DFT results

formula & space group & measured & theory & remark & result \\
\hline
Bi$_{2}$Mn$_{12}$O$_{25}$ & I4/m, tetragonal & - & r2SCAN+U & the magnetic order is undecided & largest atom-resolved magnetic moment 3.20 μB; volume magnetization μ$_{0M}$ 1.10 T; absolute spin polarisation at the Fermi level 100 %; ferromagnetic stabilization energy relative to the lowest competing magnetic order 3 meV per magnetic atom \\
EuNi$_{2}$Sb$_{2}$ & I4/mmm, tetragonal & - & r2SCAN meta-GGA & - & largest atom-resolved magnetic moment 6.84 μB; volume magnetization μ$_{0M}$ 0.00 T; absolute spin polarisation at the Fermi level 0.0 %; ferromagnetic stabilization energy relative to the lowest competing magnetic order -7 meV per magnetic atom \\
TlLaThN$_{2}$ & I4mm, tetragonal & - & r2SCAN meta-GGA & - & largest atom-resolved magnetic moment 0.23 μB; volume magnetization μ$_{0M}$ 0.00 T; absolute spin polarisation at the Fermi level 0.0 %; ferromagnetic stabilization energy relative to the lowest competing magnetic order -12 meV per magnetic atom \\
TcPd$_{9}$CAs & Pmmm, orthorhombic & - & r2SCAN meta-GGA & - & largest atom-resolved magnetic moment 1.02 μB; volume magnetization μ$_{0M}$ 0.00 T; absolute spin polarisation at the Fermi level 0.0 %; ferromagnetic stabilization energy relative to the lowest competing magnetic order -7.4 meV per magnetic atom \\
Ba$_{4}$Y$_{3}$Pb$_{4}$ & P$\bar{4}$2m, tetragonal & - & DFT (PBE) & - & largest atom-resolved magnetic moment 0.15 μB; volume magnetization μ$_{0M}$ 0.02 T; absolute spin polarisation at the Fermi level 78 %; ferromagnetic stabilization energy relative to the lowest competing magnetic order 8 meV per magnetic atom \\
CeMn2Ge2 & I4/mmm & saturation moment per atom = 0.62 μB (ThCr2Si2 type, powder, 4.2 K, at 20 kOe, Faraday method) & r2SCAN meta-GGA & - & largest atom-resolved magnetic moment 3.65 μB; volume magnetization μ$_{0M}$ 0.00 T; absolute spin polarisation at the Fermi level 0.0 % \\
CsZrTe$_{2}$ & R$\bar{3}$m, rhombohedral & - & r2SCAN+rVV10 & - & largest atom-resolved magnetic moment 0.31 μB; volume magnetization μ$_{0M}$ 0.04 T; absolute spin polarisation at the Fermi level 29 %; ferromagnetic stabilization energy relative to the lowest competing magnetic order 0.0 meV per magnetic atom \\
NpAu2 & P6/mmm & - & r2SCAN meta-GGA & - & largest atom-resolved magnetic moment 3.84 μB; volume magnetization μ$_{0M}$ 0.00 T; absolute spin polarisation at the Fermi level 0.0 %; ferromagnetic stabilization energy relative to the lowest competing magnetic order -187 meV per magnetic atom \\
TiRh & P4/mmm, tetragonal & - & r2SCAN meta-GGA & the magnetic order is undecided & largest atom-resolved magnetic moment 0.28 μB; volume magnetization μ$_{0M}$ 0.00 T; absolute spin polarisation at the Fermi level 0.0 %; ferromagnetic stabilization energy relative to the lowest competing magnetic order -2 meV per magnetic atom \\
UAu$_{4}$Zn$_{2}$ & I4/mmm, tetragonal & - & r2SCAN meta-GGA & - & largest atom-resolved magnetic moment 2.48 μB; volume magnetization μ$_{0M}$ 0.00 T; absolute spin polarisation at the Fermi level 0.0 %; ferromagnetic stabilization energy relative to the lowest competing magnetic order -18 meV per magnetic atom \\
Y$_{5}$AgSn$_{3}$ & P6$_{3}$/mcm, hexagonal & - & r2SCAN meta-GGA & - & largest atom-resolved magnetic moment 0.23 μB; volume magnetization μ$_{0M}$ 0.08 T; absolute spin polarisation at the Fermi level 1 %; ferromagnetic stabilization energy relative to the lowest competing magnetic order 3 meV per magnetic atom \\
Ni$_{2}$OsIr$_{2}$Pt & P4/mmm, tetragonal & - & r2SCAN meta-GGA & - & largest atom-resolved magnetic moment 0.81 μB; volume magnetization μ$_{0M}$ 0.31 T; absolute spin polarisation at the Fermi level 35 %; ferromagnetic stabilization energy relative to the lowest competing magnetic order 12 meV per magnetic atom \\